Calculated properties

We ran GGA-PBEsol on HgAlInSe4 (C2) and found that its formation energy referenced to the I$\bar{4}$ phases of HgIn$_{2}$Se$_{4}$ and HgAl$_{2}$Se$_{4}$ is 0.759 meV atom⁻¹.